| crystal | system | functional | remark | result |
|---|---|---|---|---|
| (111) surface of silicon with every outermost atom terminated by a single hydrogen atom | etch step (*Si)3Si• + CH2F2(g) → (*Si)3SiF + CH2F(g) (the dangling bond taking F from CH2F2), supercell cross-section 1.15 nm² | rev-vdW-DF2//r2SCAN+rVV10 | not checked against measurements | initial-state adsorption energy Ead (negative for binding) -0.17 eV; energy of the separated products relative to the separated reactants -0.50 eV; reaction energy from separated reactants to adsorbed products -0.64 eV; desorption energy of the gas-phase product 0.14 eV |
| bare monoclinic HfO2(-111) | one impact of a neutral 5 eV O atom, incident along the normal, on a line that passes 0.80 Å from O 1.2 Å below the top and 1.59 Å from Hf 1.2 Å below the top, slab at 0 K, at the moment of the greatest force on the projectile | r2SCAN molecular dynamics | the total energy wasn't well conserved; one trajectory, not a mean | kinetic energy of the projectile 1.04 eV |